[DD-RSH-CAM] ordered Mg0.125Zn0.875Se (F-43m), Hf substituting for Zn (Hf_Zn), atomically ordered alloy, substitution at the 4b Wyckoff site, 4 neighbouring Se atoms, average site–Se distance 2.47 Å: distance from the Hf atom to its nearest neighbour, Se (charge +2) = 2.52 Å, displacement of the Hf atom from the lattice site (charge +2) = 0.03 Å, distance from the Hf atom to its nearest neighbour, Se (charge +1) = 2.58 Å, displacement of the Hf atom from the lattice site (charge +1) = 0.01 Å, distance from the Hf atom to its nearest neighbour, Se (charge 0) = 2.60 Å, displacement of the Hf atom from the lattice site (charge 0) = 0.01 Å